With r2SCAN, we obtain for Mg4In2Sn3 (P-1) an elastic constant (C45) of -0.2 GPa, an elastic constant (C46) of 0.2 GPa and an elastic constant (C56) of 1.3 GPa. With r2SCAN+U, we obtain for orthorhombic sodium lithium iron oxide (Na2Li3FeO4) (Pnnm, No. 58) an elastic constant (C44) of 37.3 GPa, an elastic constant (C55) of 61.2 GPa and an elastic constant (C66) of 44.8 GPa. With r2SCAN, we obtain for Pd4AuGaP (P4/mmm) an elastic constant (C11) of 224 GPa, an elastic constant (C12) of 170 GPa, an elastic constant (C13) of 127 GPa, an elastic constant (C33) of 239 GPa, an elastic constant (C44) of 40.7 GPa and an elastic constant (C66) of 76.0 GPa. Calculations on tetragonal HfNbIr2 intermetallic (P4/mmm, No. 123) with r2SCAN yield an elastic constant (C11) of 398 GPa, an elastic constant (C12) of 120 GPa, an elastic constant (C13) of 198 GPa, an elastic constant (C33) of 405 GPa, an elastic constant (C44) of 88.0 GPa and an elastic constant (C66) of 51.5 GPa. Calculations on Rh6Pt (C2/m) with r2SCAN yield an elastic constant (C46) of 0.3 GPa. Calculations on monoclinic MnGeTe4 (P2/m, No. 10) with r2SCAN+rVV10 yield an elastic constant (C44) of 20.7 GPa, an elastic constant (C55) of 14.2 GPa, an elastic constant (C66) of 9.5 GPa, an elastic constant (C15) of -6.1 GPa, an elastic constant (C25) of -2.7 GPa and an elastic constant (C35) of -12.6 GPa. Calculations on rhombohedral ErAu3Al7 intermetallic (R-3c, No. 167) with r2SCAN yield an elastic constant (C11) of 185 GPa, an elastic constant (C12) of 76.3 GPa, an elastic constant (C13) of 68.7 GPa, an elastic constant (C33) of 244 GPa, an elastic constant (C44) of 82.3 GPa and an elastic constant (C14) of -2.1 GPa. Calculations on monoclinic PdNa2P2O7 (C2/c, No. 15) with r2SCAN yield an elastic constant (C46) of 2.3 GPa. With r2SCAN, we obtain for orthorhombic Ba2Pb intermetallic (Pnma, No. 62) an elastic constant (C11) of 23.6 GPa, an elastic constant (C12) of 14.3 GPa, an elastic constant (C13) of 13.6 GPa, an elastic constant (C22) of 36.8 GPa, an elastic constant (C23) of 17.3 GPa and an elastic constant (C33) of 38.3 GPa. With r2SCAN+rVV10, we obtain for triclinic C4H6CdClN3O3S (P-1, No. 2) an elastic constant (C11) of 40.4 GPa, an elastic constant (C12) of 19.2 GPa, an elastic constant (C13) of 28.6 GPa, an elastic constant (C22) of 61.7 GPa, an elastic constant (C23) of 21.2 GPa and an elastic constant (C33) of 44.4 GPa. With r2SCAN, we obtain for orthorhombic VWIrPt intermetallic (Pmmm, No. 47) an elastic constant (C44) of 208 GPa, an elastic constant (C55) of 203 GPa and an elastic constant (C66) of 280 GPa. With r2SCAN, we obtain for orthorhombic TaPt2 intermetallic (Cmcm, No. 63) an elastic constant (C11) of 474 GPa, an elastic constant (C12) of 191 GPa, an elastic constant (C13) of 165 GPa, an elastic constant (C22) of 455 GPa, an elastic constant (C23) of 165 GPa and an elastic constant (C33) of 418 GPa. Calculations on cubic Ti2C with r2SCAN yield an elastic constant (C11) of 202 GPa, an elastic constant (C12) of 121 GPa and an elastic constant (C44) of 125 GPa. With r2SCAN, we obtain for monoclinic Sr3Au2Al4 intermetallic (C2/m, No. 12) an elastic constant (C44) of 26.7 GPa, an elastic constant (C55) of 21.3 GPa, an elastic constant (C66) of 28.1 GPa, an elastic constant (C15) of -0.5 GPa, an elastic constant (C25) of -10.3 GPa and an elastic constant (C35) of 2.1 GPa. With r2SCAN, we obtain for orthorhombic Pt2Ga intermetallic (Pmma, No. 51) an elastic constant (C44) of 91.3 GPa, an elastic constant (C55) of 54.6 GPa and an elastic constant (C66) of 91.0 GPa. With r2SCAN, we obtain for V2NiGe (P21/m) an elastic constant (C11) of 252 GPa, an elastic constant (C12) of 98.5 GPa, an elastic constant (C13) of 111 GPa, an elastic constant (C22) of 286 GPa, an elastic constant (C23) of 111 GPa and an elastic constant (C33) of 306 GPa.